{"compound": "TiVC2", "space_group": "R-3m", "system": "-3% equibiaxial strain in (11-20), other strain components zero", "method": "PBE", "DOS near EF (about ±0.2 eV) [states/eV per atom]": 0.383, "avg. Fermi velocity vF [10⁵ m/s]": 4.292, "average of the two in-plane principal stresses (tension taken as positive) [GPa]": -23.82}
{"compound": "Hf2Co3Pt3B2", "space_group": "P4mm", "system": "using the Hf2Rh3Pt3B2 cell parameters", "method": "PBE", "remark": "doubtful", "DOS near EF (about ±0.2 eV) [states/eV per atom]": 0.471, "spin polarization near EF [%]": -25.51, "max. atomic spin moment ms [μB]": 0.388}
{"compound": "W2MoSi6", "space_group": "C2/m", "method": "LAK", "remark": "doubtful", "DOS near EF (about ±0.2 eV) [states/eV per atom]": 0.063}
{"compound": "CoNiO2", "space_group": "R-3m", "system": "biaxial ε∥ = -3.6%, (0001) plane", "method": "PBE", "DOS near EF (about ±0.2 eV) [states/eV per atom]": 0.507, "avg. Fermi velocity vF [10⁵ m/s]": 1.663, "spin polarization near EF [%]": -99.63, "max. atomic spin moment ms [μB]": 2.336, "energy difference ΔE with respect to the unstrained lattice [meV atom⁻¹]": 15.90, "average of the two in-plane principal stresses (tension taken as positive) [GPa]": -7.977}
{"compound": "Y3Sc3FeSb2", "space_group": "Amm2", "system": "uniaxially strained by +2% along [010]", "method": "BLYP", "DOS near EF (about ±0.2 eV) [states/eV per atom]": 1.132}
{"compound": "Ba2AuGaO4", "space_group": "P4/mmm", "method": "r²SCAN", "DOS near EF (about ±0.2 eV) [states/eV per atom]": 0.143}
{"compound": "Pt3PdGeSi3", "space_group": "Pm", "system": "+1.5% biaxial strain in the (010) plane", "method": "PBE", "DOS near EF (about ±0.2 eV) [states/eV per atom]": 0.269, "energy difference ΔE with respect to the unstrained lattice [meV atom⁻¹]": 4.463, "average of the two in-plane principal stresses (tension taken as positive) [GPa]": 2.889}
{"compound": "A15 niobium-germanium", "method": "PBE", "DOS near EF (about ±0.2 eV) [states/eV per atom]": 1.343}
{"compound": "CsCl-type VFe", "method": "AM05", "DOS near EF (about ±0.2 eV) [states/eV per atom]": 1.400, "avg. Fermi velocity vF [10⁵ m/s]": 2.672, "spin polarization near EF [%]": 59.35, "max. atomic spin moment ms [μB]": 0.870, "lab value": "ordered moment = 1.14 μB (CsCl type, ordered, for Fe, approximate, derived from sublattice moments of 80% ordered sample)"}
{"compound": "VTaO4", "space_group": "Cmmm", "method": "r²SCAN", "DOS near EF (about ±0.2 eV) [states/eV per atom]": 0.329, "spin polarization near EF [%]": 99.76, "max. atomic spin moment ms [μB]": 1.832}
{"compound": "NaBiRu2O6", "space_group": "P4/mmm", "method": "PBE", "DOS near EF (about ±0.2 eV) [states/eV per atom]": 0.563}
{"compound": "SmNiFeGa2", "space_group": "I-4m2", "method": "PBEsol", "remark": "not the ground state", "DOS near EF (about ±0.2 eV) [states/eV per atom]": 2.415, "spin polarization near EF [%]": 48.84, "max. atomic spin moment ms [μB]": 5.353}
{"compound": "ordered Pd2Ge0.5Si0.5", "space_group": "P-6m2", "method": "PBEsol", "DOS near EF (about ±0.2 eV) [states/eV per atom]": 0.513}
{"compound": "Ni2Ge", "space_group": "P63/mmc", "system": "at 20 GPa", "method": "LDA", "DOS near EF (about ±0.2 eV) [states/eV per atom]": 0.532}
{"compound": "ScSbSeTe2", "space_group": "R3m", "system": "-3% equibiaxial strain in (0001), other strain components zero", "method": "r2SCAN+rVV10", "remark": "doubtful", "DOS near EF (about ±0.2 eV) [states/eV per atom]": 0.029}
{"compound": "LiPd", "space_group": "P-6m2", "system": "biaxial ε∥ = +1.5%, (10-10) plane", "method": "WC+SOC", "DOS near EF (about ±0.2 eV) [states/eV per atom]": 0.332, "avg. Fermi velocity vF [10⁵ m/s]": 7.338}